First-principles data

According to DFT-PBEsol, AlB$_{2}$N$_{3}$ (Cmc2$_{1}$) (at 4 GPa) (remark: without LO-TO splitting) has a highest zone-center phonon of 1121 cm⁻¹.
According to DFT-PBEsol, pyroxene-type GaBiO$_{3}$ (-2.4% [001] uniaxial strain) (remark: without LO-TO splitting) has a highest zone-center phonon of 707 cm⁻¹.